Calculated properties

Q: What does HSE06 give for C on Al's site in α-Al2O3 (R-3c) (charge 0, spin 1/2, about C3 symmetry, nucleus: Al with 6 O at 1.83 to 2.12 Å, 3.17 Å from the atom with the most spin, mean of 3 alike)?
A: The e²qQ/h of ²⁷Al is 4.93 MHz, the nuclear quadrupole coupling asymmetry η is 0.45, the site spin magnetisation (Voronoi-cell integration) is 0.006 electrons, the site-projected net spin of s character (PAW sphere) is 0.002 electrons, the integrated p spin density inside the atomic PAW sphere is 0.002 electrons and the d-projected spin magnetization within the atom's PAW sphere is 0.001 electrons.

Q: What does DD-PBE0 on HSE06 geometries give for the C_Al defect in w-AlN (charge 0, spin 1/2, about Cs symmetry, nucleus: Al with 4 N at 1.85 to 1.99 Å, 3.06 Å from the atom with the most spin, mean of 2 alike)?
A: The e²qQ/h of ²⁷Al is 7.05 MHz and the site spin magnetisation (Voronoi-cell integration) is 0.012 electrons.